Compound & Symmetry & Case & Functional & Result \\
\hline
LiBaBi intermetallic & P6̄2m & (101̄0) surface, 7.3 Å film & LDA & ionization potential 2.95 eV \\
Au₂CuSn₃ intermetallic & P3̄m1 & (101̄0) surface, 11.1 Å film & r2SCAN & calculated band gap 0.00 eV \\